Simulation summary

* Ti3P-type Nb3Si: RPBE//rev-vdW-DF2 harmonic formation enthalpy at 298 K -0.442 eV per atom
* niobium pentachloride (C2/m, #12): rev-vdW-DF2 (remark: not checked against measurements; has imaginary modes) harmonic formation enthalpy at 298 K relative to solid Nb and gaseous Cl2 at 1 bar -1.426 eV per atom
* cubic dititanium carbide: r2SCAN+rVV10//rev-vdW-DF2 (remark: not checked against measurements) harmonic formation enthalpy at 298 K -0.787 eV per atom
* Ru2B3 (P63/mmc, #194): optB88-vdW//rev-vdW-DF2 (remark: not checked against measurements) harmonic formation enthalpy at 298 K -0.302 eV per atom
* Nb3Cl7 (Cmce, #64): RPBE//rev-vdW-DF2 (remark: not checked against measurements) harmonic formation enthalpy at 298 K relative to solid Nb and gaseous Cl2 at 1 bar -1.179 eV per atom
* molybdenum pentafluoride (C2/m, #12): r2SCAN+rVV10//rev-vdW-DF2 (remark: not checked against measurements; has imaginary modes; open d shells are described poorly without a U) harmonic formation enthalpy at 298 K relative to solid Mo and gaseous F2 at 1 bar -2.684 eV per atom
* CaCl2-type platinum dioxide: rev-vdW-DF2 (remark: not checked against measurements) harmonic formation enthalpy at 298 K relative to solid Pt and gaseous O2 at 1 bar -0.597 eV per atom
* molybdenum triiodide (P63/mcm, #193): r2SCAN+rVV10//rev-vdW-DF2 (remark: not checked against measurements; has imaginary modes; open d shells are described poorly without a U) harmonic formation enthalpy at 298 K relative to solid Mo and gaseous I2 at 1 bar -0.663 eV per atom